Simulation summary

- ordered Mg₀.₅Cd₀.₅O (space group Pna2₁, #33), temperature: 900, bands: hse06, carriers: electrons, doping: 19: strained cells' levels (r2SCAN, without spin-orbit coupling) CBM deformation potential E_def 1.2 eV
- AuGaSeTe (space group Cc, #9): strained cells' levels (r2SCAN, without spin-orbit coupling) CBM deformation potential E_def 1.4 eV
- CaIn2P2 (space group P63/mmc): strained cells' levels (r2SCAN, without spin-orbit coupling) CBM deformation potential E_def 3.0 eV
- MgSnAsP (space group I212121): strained cells' levels (r2SCAN, without spin-orbit coupling) CBM deformation potential E_def 4.3 eV
- S₃Sb₂ (space group Pnma, #62): strained cells' levels (r2SCAN, without spin-orbit coupling) CBM deformation potential E_def 2.5 eV
- ilmenite-type O₃TiZn (space group R3̄, #148): strained cells' levels (r2SCAN, without spin-orbit coupling) CBM deformation potential E_def 1.3 eV
- MgIn2SnAs4 (space group I-42m): strained cells' levels (r2SCAN, without spin-orbit coupling) CBM deformation potential E_def 5.3 eV
- ordered Mg₀.₂Zn₀.₈Se (space group P3m1, #156): strained cells' levels (r2SCAN, without spin-orbit coupling) CBM deformation potential E_def 5.7 eV
- Hg4BeIn2Te8 (space group I-4m2): strained cells' levels (r2SCAN, without spin-orbit coupling) CBM deformation potential E_def 4.7 eV
- Mo2SeS3 (space group P3m1): strained cells' levels (r2SCAN, without spin-orbit coupling) CBM deformation potential E_def 3.6 eV
- ordered Mg₀.₅Hg₀.₅Te (space group I4̄2d, #122), temperature: 600, bands: hse06, carriers: electrons, doping: 19: strained cells' levels (r2SCAN, without spin-orbit coupling) CBM deformation potential E_def 4.3 eV
- Cu2BeGeS4 (space group I-4), temperature: 600, bands: hse06, carriers: electrons, doping: 19: strained cells' levels (r2SCAN, without spin-orbit coupling) CBM deformation potential E_def 4.8 eV
- Bi₂S₂Se (space group R3̄m, #166): strained cells' levels (r2SCAN, without spin-orbit coupling) CBM deformation potential E_def 4.2 eV
- Cu₂SSe₃SiZn (space group Cm, #8): strained cells' levels (r2SCAN, without spin-orbit coupling) CBM deformation potential E_def 6.4 eV
- HgZn2Te3 (space group Cc): strained cells' levels (r2SCAN, without spin-orbit coupling) CBM deformation potential E_def 6.5 eV
- Y6WO12 (space group R-3): strained cells' levels (r2SCAN, without spin-orbit coupling) CBM deformation potential E_def 1.6 eV